V_As near the Al$_{2}$O$_{3}$/GaAs(001) interface (Ga-terminated GaAs), 4.7 Å into the GaAs from interface 1, the upper cation-terminated (001) face of GaAs against Al2O3, at a site bonded to 4 Ga
functional: HISS
remark: one site in one model; a metastable level in HSE06; a nearby site is lower; a lower state of another sort isn't counted; the same calculation in HSE06 missed its lab check
ε(+3/+2) − E$_{VBM}$, GaAs: 0.24 eV